* 4H-SiC [P63mc], interstitial H, 4H polytype, charge 0, spin 1/2, about C3v symmetry, nucleus: C with 4 Si at 1.88 to 1.91 Å and 1 H at 2.09 Å, 2.09 Å from the atom with the most spin, mean of 3 alike: HSE06 (remark: this charge is never the stable one) isotropic ¹³C hyperfine coupling a 21.2 MHz, axial ¹³C hyperfine coupling b (A∥ = a + 2b) 4.27 MHz, net spin on the atom (in its Voronoi cell) 0.039 electrons, net s spin on the atom (in its PAW sphere) 0.004 electrons, net p spin on the atom (in its PAW sphere) 0.019 electrons